Q: What does r2SCAN+rVV10 give for the La2BiO2(101)/Li3N(11-20) interface (remark: this method failed a lab check: work of separation)?
A: The work per unit area to separate the interface into two free surfaces is 1.12 J/m^2.

Q: What does r2SCAN+rVV10 give for Cmcm CaAg(001) on Fm-3m NaCl(100) (remark: this method failed a lab check: work of separation)?
A: The work per unit area to separate the interface into two free surfaces is 0.354 J/m^2.

Task: estimate the r2SCAN+rVV10 result for the TiIr3(100)/BaZrO3(100) interface (remark: this method failed a lab check: work of separation).
Answer: work per unit area to separate the interface into two free surfaces 2.01 J/m^2

Q: What does r2SCAN+rVV10 give for the SrHfO3(001)/CuGaSe2(110) interface?
A: The work per unit area to separate the interface into two free surfaces is 1.06 J/m^2, the shortest nearest-neighbor distance across the interface is 1.87 Å and the dipole potential step across the interface is -1.00 eV.

Task: estimate the r2SCAN+rVV10 result for Pnma PdSi(011) on I4/mmm Ba2SnO4(001) (remark: this method failed a lab check: work of separation).
Answer: work per unit area to separate the interface into two free surfaces 1.31 J/m^2

Task: estimate the r2SCAN+rVV10 result for the Pt(100)/Zn2SnO4(001) [spinel (100)] interface (remark: this method failed a lab check: work of separation).
Answer: work per unit area to separate the interface into two free surfaces 1.92 J/m^2

Q: What does r2SCAN+rVV10 give for the V3B2(110)/InOF(101) interface (remark: this method failed a lab check: work of separation)?
A: The work per unit area to separate the interface into two free surfaces is 3.58 J/m^2.

Q: What does r2SCAN+rVV10 give for the NbC(100)/MgO(100) interface, fit 2 (remark: this method failed a lab check: work of separation)?
A: The work per unit area to separate the interface into two free surfaces is 0.762 J/m^2.

Task: estimate the r2SCAN+rVV10 result for the RbSmSe2(10-14)/Y6WO12(10-11) interface.
Answer: work per unit area to separate the interface into two free surfaces 1.54 J/m^2, shortest nearest-neighbor distance across the interface 2.27 Å and dipole potential step across the interface 1.90 eV

Task: estimate the r2SCAN+rVV10 result for the WO3(001)/La2Si2O7(011) interface.
Answer: work per unit area to separate the interface into two free surfaces 0.438 J/m^2, shortest nearest-neighbor distance across the interface 2.50 Å and dipole potential step across the interface 2.06 eV

Q: What does r2SCAN+rVV10 give for the CaS(100)/monoclinic ZrO2(111) interface?
A: The work per unit area to separate the interface into two free surfaces is 0.815 J/m^2, the shortest nearest-neighbor distance across the interface is 2.23 Å and the dipole potential step across the interface is -0.530 eV.

Q: What does r2SCAN+rVV10 give for the cubic GaN(110)/TeO2(101) interface?
A: The work per unit area to separate the interface into two free surfaces is 1.11 J/m^2, the shortest nearest-neighbor distance across the interface is 1.91 Å and the dipole potential step across the interface is 0.586 eV.